DFT results

CH3OH* + Cl* → CH3O* + HCl* on Ru(0001) (5.9 Cl/nm² precoverage), slab area 1.02 × 10⁻¹⁴ cm² per cell; RPBE//rev-vdW-DF2 (remark: the saddle has no imaginary mode on a rigid slab; the barrier may be too low, as DFT didn't follow the whole path; DFT didn't follow the whole path; the saddle is mainly another motion than the bond's breaking); activation barrier from the separately adsorbed reactants: 1.59 eV; reverse activation barrier from the separately adsorbed products: 0.48 eV
reaction Co(EtCp)* + H* → Co* + EtCpH* on Co/Si-terminated CoSi2(110), EtCpH: 1-ethylcyclopentadiene; rev-vdW-DF2 (remark: this method missed its lab check); activation barrier from the separately adsorbed reactants: 0.81 eV
surface step N2H4* + F* → NH2NH* + HF* on the (111) face of platinum; optB88-vdW//rev-vdW-DF2 (remark: the same calculation in rev-vdW-DF2 missed its lab check; a lower minimum lies just before the saddle; the top lies below the separated reactants or products); activation barrier from the separately adsorbed reactants: -0.44 eV
surface step CH2CC(O)O* + O* → CHCC(O)O* + OH* on the (100) face of iridium; RPBE//rev-vdW-DF2; activation barrier from the separately adsorbed reactants: 1.23 eV
MoO2Cl2* + H* → MoO2Cl* + HCl* on Si-terminated Mo3Si(110) with a H precoverage of 14.8 per nm², slab area 1.35 × 10⁻¹⁴ cm² per cell; RPBE//rev-vdW-DF2 (remark: the layer rearranges into a higher form than its reference, and a lower one may exist; an adsorbed state may be short-lived); activation barrier from the separately adsorbed reactants: 0.76 eV
the reaction MoBr4* + SiI3* → MoBr3* + SiBrI3* on Si-terminated hexagonal MoSi2(10-11); rev-vdW-DF2 (remark: this method missed its lab check; the surface itself rearranges; an adsorbate has partly split; close to its periodic image, so may depend on the cell's size; the path's real top is probably higher; only an estimate, as no saddle converged; further bonds break past the saddle); activation barrier from the separately adsorbed reactants: 1.10 eV
the reaction RhCp(CO)2* + H* → Rh(CO)2* + CpH* on Rh(211) precovered with 11.2 H per nm², 1.78 nm² cell; r2SCAN+rVV10//rev-vdW-DF2 (remark: the same calculation in rev-vdW-DF2 missed its lab check on clean surfaces' barriers; an adsorbate's ring lies on the surface, and has nearly left its metal; the barrier may be too low, as DFT didn't follow the whole path; DFT didn't follow the whole path; the slab's lower magnetic state isn't used); activation barrier from the separately adsorbed reactants: 0.81 eV
the reaction H2* + F* → HF* + H* on Al/Ru-terminated RuAl(110); optB88-vdW//rev-vdW-DF2 (remark: the same calculation in rev-vdW-DF2 missed its lab check; DFT didn't follow the whole path; the saddle is mainly another motion than the bond's breaking); activation barrier from the separately adsorbed reactants: 1.05 eV